[r2SCAN meta-GGA] amorphous InGaZnO4 (cooled at 270 K/ps), Ga atom (bonded to 4 O at 1.83 to 1.90 Å), defect-free, quenched sample 1 (remark: such values missed their lab check; a learned potential made the glass): ⁷¹Ga quadrupole coupling C_Q (eQV_zz/h) = 30.3 MHz, EFG asymmetry parameter η = 0.37
[r2SCAN+rVV10] SiO2 (amorphous, 4.1 surface OH per nm²), F atom (bonded to Ta; F-Ta 1.87 Å; one of 4 alike) of intact adsorbed TaF5, coverage 0.69 per nm² (remark: one small patch, and a learned potential made the glass; the surface is metastable, as it has a lower form): height above the topmost non-hydrogen atom of the adsorbate-free surface = 2.3 Å
[transition-state theory on rev-vdW-DF2//r2SCAN+rVV10] clean (110) surface of tungsten, reaction [S]* + SiH2I2 → I* + [S]SiH2I* at a full inhibitor layer of butanethiol (bound by BuSH → C4H9* + S* + ½ H2; 2.7 per nm²), 1.48 nm² cell, gas at 10 Pa (remark: not checked against measurements; with estimated vibrations): log10 of the surface reaction rate constant relative to the adsorbed state, k in s⁻¹, T = 400 °C = 8.5
[rev-vdW-DF2//r2SCAN+rVV10] clean (110) surface of molybdenum, reaction BuPO3H2 → C4H10O3P* + H* (by C-H scission; BuPO3H2 = butylphosphonic acid), 1.12 nm² cell (remark: not checked against measurements): reaction energy from the separated reactants to the adsorbed products, with the surface annealed = -2.19 eV
[DFT-LDA] rutile polymorph of TiO2, (110) film clamped to the lattice of SnO2, space group Ima2, the ideal rutile cell's axes a ≤ b, single domain at 0 K and fixed strain (remark: the same calculation in r2SCAN+rVV10 missed its lab check; the cell is polar, so this may be a frozen ferroelectric's response; undoped rutile TiO2 comes out much too soft): lowest principal static dielectric constant = 39.2, intermediate principal value of the static permittivity tensor = 61.8, largest principal static dielectric constant = 112
[B2GP-PLYP-D3(BJ)//ωB97X-D3(BJ)] reaction LuS(g) → Lu(g) + S(g) (remark: not checked against measurements; includes a large, rough spin-orbit shift; an atom's spin-orbit lowering may be too small): bond dissociation energy at 0 K = 5.25 eV
[optB88-vdW//rev-vdW-DF2] reaction 1/2 [RuF5]2(g) + 5/2 H2(g) → Ru(s) + 5 HF(g) (remark: this method missed its lab check, putting depositions too far uphill): electronic contribution to the reaction energy = -3.06 eV, Gibbs free energy change at 200 °C for gaseous reactants and products each at 1 bar = -4.29 eV, Gibbs free energy change at 300 °C for gaseous reactants and products each at 1 bar = -4.60 eV, Gibbs free energy change at 400 °C for gaseous reactants and products each at 1 bar = -4.91 eV
[DD-PBE0 on HSE06 geometries] monoclinic hafnium(IV) oxide [#14], S-on-O substitution, charge -1, spin 1/2, on the O site with 3 Hf at a mean 2.08 Å, about C1 symmetry, nucleus: Hf with 7 O at 2.06 to 2.27 Å, 3.13 Å from the atom with the most spin (remark: hardly checked against measurements for such a metal; the orbital term is left out, and may be large; the isotropic part lacks core polarization): Hf-177 isotropic HFCC = -21.2 MHz, axial part (A∥ − A_iso)/2 of the ¹⁷⁷Hf hyperfine tensor = 6.14 MHz
[HSE06 on r2SCAN+rVV10 geometries] zinc blende GaN with Sc on 66.7% of the cation sites, stress-free, one quasi-random Sc32Ga16N48 cell (remark: not checked against measurements): valence band edge relative to the wurtzite VBM, with levels aligned at the anions = -1.21 eV, lowest unoccupied level relative to that of the wurtzite phase, aligned at the anions = 0.01 eV
[r2SCAN meta-GGA] a-InGaZnO (In:Ga:Zn = 4:1:1), O atom (bonded to 2 In, 1 Ga and 1 Zn; 2.71 Å from the defect) at an O vacancy holding two H (charge +2; as one H on metal and a hydroxyl; the missing O was bonded to 3 In and 1 Zn; nearest metals Zn at 1.9 Å, In at 2.1 Å, In at 2.2 Å, In at 2.4 Å and In at 3.6 Å) (remark: not checked against measurements; a learned potential made the glass; without the cell's charged background, about 0.2 eV higher per unit of positive charge; with the core hole its sign may differ): initial-state chemical shift of the O 1s binding energy from its mean in the defect-free film = 0.11 eV, ΔEB(O 1s, initial state) with respect to the same site in the defect-free cell = 0.04 eV
[HSE06 hybrid DFT] diamond cubic elemental silicon [#227], defect pair of a vacancy and a substitutional As dopant, charge 0, spin 1/2, about Cs symmetry: total spin population on the As atoms = 0.01 electrons, total spin population on the Si atoms = 0.99 electrons
[PBE0-D3(BJ)//ωB97X-D3(BJ)] the gas-phase dissociative ionization e⁻ + GeH2Me2 → GeHMe2 + H⁺ + 2 e⁻ (remark: not checked against measurements): thermodynamic threshold energy at 0 K = 17.12 eV
[rev-vdW-DF2//r2SCAN+rVV10] amorphous Si3N4 film surface with NH2 and NH site densities of 4.3 and 4.3 nm⁻², respectively, reaction N-H* + Ru(EtCp)2 → N-Ru(EtCp)* + EtCpH (Ru(EtCp)2 = bis(ethylcyclopentadienyl)ruthenium) at a full inhibitor layer of HCOOH (bound by HCOOH + NH2* → CHO2* + NH3; 4.3 per nm²), less one molecule per cell,, 1.16 nm² cell (remark: not checked against measurements; an unconfirmed saddle; its edge-sharing tetrahedra may be unusually reactive; one patch of a glass that a learned potential made; the slab has a lower form): ΔE‡ relative to the separated reactants = 2.03 eV, inhibitor-induced shift in transition-state energy (inhibited minus uninhibited surface, each at its best site) = 0.41 eV
[DD-RSH-CAM] 4H-SiC [P63mc], Mo on Si's site, on the 2a site with 4 C neighbours at a mean 1.88 Å: full width at half maximum of the emission band at room temperature for electron capture at charge +1 = 0.44 eV
[r2SCAN meta-GGA] ferroelectric lithium metatantalate, W-on-Li substitution: shortest W–O separation, defect charge +5 = 1.85 Å, magnitude of the W displacement from its lattice site for defect charge +5 = 0.14 Å, shortest W–O separation, defect charge +4 = 1.85 Å, magnitude of the W displacement from its lattice site for defect charge +4 = 0.16 Å, shortest W–O separation, defect charge +3 = 1.96 Å, magnitude of the W displacement from its lattice site for defect charge +3 = 0.19 Å
[scalar-relativistic r2SCAN] isolated neutral N–Br diatomic system, lowest electronic state found, spin-unrestricted: number of excess majority-spin electrons at a distance of 0.45 Å = 2, number of excess majority-spin electrons at a distance of 0.5 Å = 0.00, number of excess majority-spin electrons at a distance of 0.6 Å = 2, number of excess majority-spin electrons at a distance of 0.7 Å = 2, number of excess majority-spin electrons at a distance of 0.8 Å = 2, number of excess majority-spin electrons at a distance of 0.9 Å = 2
[LAK ΔSCF on r2SCAN geometries] a-InGaZnO (In:Ga:Zn = 1:1:2), Ga atom (with a share of the trapped electrons; neighbours O at 1.89, 1.92 and 1.93 Å; nearest metal Ga at 2.47 Å; 1.39 Å from the defect) at an O vacancy (charge 0; the missing O was bonded to 2 Ga and 1 Zn; nearest metals Ga at 1.4 Å, Ga at 1.4 Å, Zn at 2.1 Å, In at 3.1 Å and Zn at 3.2 Å) (remark: not checked against measurements; a learned potential made the glass): Ga 2p binding energy relative to the average for gallium in the defect-free film = 0.11 eV
[r2SCAN meta-GGA] a-InGaZnO (In:Ga:Zn = 5:1:3), O atom (bonded to 2 In, 1 Ga and 1 Zn; 2.82 Å from the defect) at an O vacancy holding two H (charge +2; as one H on metal and a hydroxyl; the missing O was bonded to 2 In and 1 Zn; nearest metals In at 2.0 Å, In at 2.1 Å, Zn at 2.3 Å, In at 3.2 Å and Zn at 3.3 Å) (remark: not checked against measurements; a learned potential made the glass; without the cell's charged background, about 0.2 eV higher per unit of positive charge; with the core hole its sign may differ): initial-state chemical shift of the O 1s binding energy from its mean in the defect-free film = 0.79 eV, ΔEB(O 1s, initial state) with respect to the same site in the defect-free cell = 0.07 eV
[ωB97M-V/SMD//B3LYP-D4] first intermediate in the aqueous cleavage of the B-O bond of B(OH)2-OPO(OH)2 (a cluster model of borophosphosilicate glass) by OH⁻, 3 further explicit waters, etchant at 1 mol/L, associative path; at this point: adduct: Wiberg bond index (WBI) for the B-O bond to the departing group = 0.76, IAO atomic charge at the B centre = 0.91 e, charge of the departing O atom in the intrinsic atomic orbital basis = -0.89 e
[r2SCAN ΔSCF on r2SCAN+rVV10 geometries] amorphous Al2O3 with 7.2 F per nm², surface Al atom (bonded to F and 4 O, and to Br of the adsorbate; 1.8 Å below the adsorbate-free surface's top heavy atom) beside intact adsorbed HBr, coverage 0.90 per nm² (remark: its lab check passed, but had no case like this; one small patch, and a learned potential made the glass; the surface is metastable, as it has a lower form; a bond of the surface opens): aluminum 2p3/2 core-electron binding energy shift (ΔCEBE) from the same level in the substrate = 0.66 eV, initial-state contribution to the Al 2p3/2 core-level shift relative to the substrate peak = 0.63 eV, final-state (screening) contribution to the Al 2p3/2 binding energy shift from the substrate line = 0.03 eV
[r2SCAN-D4//ωB97X-D3(BJ)] the gas-phase dissociation SiF3(SH) → SiF2(SH) + F (remark: not checked against measurements): bond dissociation energy at 0 K = 6.68 eV
[r2SCAN-D4/SMD//B3LYP-D4] Ge–H bond cleavage by H2O in the GeH(SiH3)(OH)–H cluster model of SiGe in aqueous solution, 3 further explicit waters, in pure water, direct path with no adduct (remark: this method missed its lab check): ΔG of the reactant complex vs. separated reactants (25 °C) = 12.8 kJ mol⁻¹, Gibbs free energy of activation for Ge–O bond formation, Ge–H bond cleavage and 3 H transfers at 25 °C relative to the separated reactants = 134.6 kJ mol⁻¹, G(product complex) − G(separated reactants) at 25 °C = -9.2 kJ mol⁻¹
[r2SCAN+rVV10] H adatom on clean Cu(110), coverage 0.93 per nm²: minimum H-Cu distance between adsorbate H and surface Cu = 1.63 Å
[r2SCAN + Boltzmann transport with a constant mean free path] CaBe2Ge2-type SrPd2Sb2, r2SCAN structure (remark: this method missed its lab check; so anisotropic that a polycrystal's value can lie far from the mean): normal Hall coefficient at 295 K (low field along a, negative for n-type conduction) = 3.06 ×10⁻¹⁰ m³/C, ordinary Hall resistivity per unit field ρH/B at 295 K for weak B along c (negative for electron-like conduction) = -1.89 ×10⁻¹⁰ m³/C, directionally averaged low-field Hall coefficient R0 at T = 295 K = 1.41 ×10⁻¹⁰ m³/C